Calculated properties

Task: estimate the optB86b-vdW on r2SCAN geometries result for a Cd atom occupying a Co lattice site in CoSi$_2$ (cobalt disilicide) [Fm-3m] (chemical-potential range limited by precipitation of the pure elements or by vacancies forming spontaneously, without other compounds as competing phases) (remark: not checked against measurements).
Answer: Cd impurity formation energy in the Co-rich limit, referenced to bulk Cd 3.89 eV and Cd impurity formation energy in the Si-rich limit, referenced to bulk Cd 2.55 eV

Task: estimate the DD-PBE0 on r2SCAN geometries result for zinc interstitial in amorphous La$_2$O$_3$ (q = +1, midgap Fermi level, mean over the most stable site in each supercell) (remark: not checked against measurements; a learned potential made the glass; charge or spin leaves the guest in some cells; the glass settled further in some cells).
Answer: solution energy relative to a free zinc atom -0.67 eV

Q: What does optB86b-vdW on r2SCAN geometries give for Ni on C's site in ZrC [Fm-3m] (rich limits set by the pure elements or spontaneous vacancies, ignoring other compounds) (remark: not checked against measurements)?
A: The Ni impurity formation energy in the Zr-rich limit, referenced to bulk Ni is 1.75 eV and the Ni impurity formation energy in the C-rich limit, referenced to bulk Ni is 2.94 eV.

Q: What does PBEsol on r2SCAN geometries give for zinc interstitial in amorphous ZrSiO$_4$ (q = +2, midgap Fermi level, mean over the most stable site in each supercell) (remark: not checked against measurements; a learned potential made the glass)?
A: The solution energy relative to bulk Zn is -0.62 eV and the solution energy relative to a free zinc atom is -2.20 eV.